DFT results

Calculations on V_O with added S near the a-Al$_{2}$O$_{3}$/a-In$_{3}$GaZn$_{2}$O$_{8}$ interface (d$_{int}$ = 0.4 Å (in a-In$_{3}$GaZn$_{2}$O$_{8}$, from interface #1)) with TASK (remark: one site in one model; a metastable level in HSE06; the glass itself may hold the carrier; the passivant doesn't stay bonded at the defect; includes a wider rearrangement of the stack; an unsure charge correction; its depth differs with its charge; the same calculation in HSE06 missed its lab check) yield an E$_{t}$ − E$_{v}$ (+6/+5), a-In$_{3}$GaZn$_{2}$O$_{8}$ of 1.20 eV and an E$_{t}$ − E$_{v}$ (+5/+4), a-In$_{3}$GaZn$_{2}$O$_{8}$ of 1.25 eV. Calculations on interstitial O near the a-HfO$_{2}$/a-In$_{3}$GaZn$_{2}$O$_{8}$ interface (in amorphous HfO$_{2}$, 5.1 Å away from interface 1, relaxed coordination 3 × Hf + 1 × O in charge state +2 and 3 × Hf in charge state -2) with HSE06 hybrid DFT (remark: one site in one model; a metastable level; includes a wider rearrangement of the stack; the defect moves or rebonds away from this site; this method missed its lab check) yield an E$_{t}$ − E$_{v}$ (-1/-2), a-In$_{3}$GaZn$_{2}$O$_{8}$ of 0.90 eV, a (-1/-2) charge transition level below the CBM of amorphous In$_{3}$GaZn$_{2}$O$_{8}$ of 1.37 eV, an E$_{t}$ − E$_{v}$ (-1/-2), a-HfO$_{2}$ of 1.34 eV and a (-1/-2) charge transition level below the CBM of amorphous HfO$_{2}$ of 4.21 eV.